Computed values

1. LaSc2NiIr2Sn3 [Amm2, #38]: r2SCAN Ni 3d PDOS per atom integrated over occupied states 8.9, DOS-weighted average of E − EF over occupied Ni 3d states -2.12 eV, Ir 5d PDOS per atom integrated over occupied states 8.2, DOS-weighted average of E − EF over occupied Ir 5d states -2.49 eV, Sn 5s PDOS per atom integrated over occupied states 1.4, DOS-weighted average of E − EF over occupied Sn 5s states -7.88 eV
2. Sr6Zn5Ga [Cmmm, #65]: r2SCAN bulk resistivity times mean free path along the axis where the product is largest 20.5 ×10⁻¹⁶ Ω m²
3. La2MnPt4Sb3 [P-4m2, #115]: r2SCAN N_5d(EF) of La in states/(eV·La atom) 0.69, N_4f(EF) of La in states/(eV·La atom) 0.10, N_3d(EF) of Mn in states/(eV·Mn atom) 0.29, N_5d(EF) of Pt in states/(eV·Pt atom) 0.19, N_5s(EF) of Sb in states/(eV·Sb atom) 0.035, N_5p(EF) of Sb in states/(eV·Sb atom) 0.23
4. ludwigite Ni5SnO4(BO3)2: r²SCAN+U mean atoms-in-molecules (AIM) charge on Ni 1.34 e, mean atoms-in-molecules (AIM) charge on Sn 2.55 e, mean atoms-in-molecules (AIM) charge on B 2.41 e, mean atoms-in-molecules (AIM) charge on O -1.41 e